Calculated properties

| compound | space group | theory | remark | result |
|---|---|---|---|---|
| LiSb₃O₄Cl₂ | #38 | AM05 | doubtful | CBM effective mass 0.55 m₀ |
| Al₆AsP₂Sb₃ | #12 | DFT (PBEsol) | - | volume per atom 20 A^3/atom |
| PtGaGe | #216 | rSCAN | - | volume per atom 18 A^3/atom |
| Ti₂PtPdGa₂ | #187 | DFT (r2SCAN) | - | enthalpy of formation -0.8 eV per atom |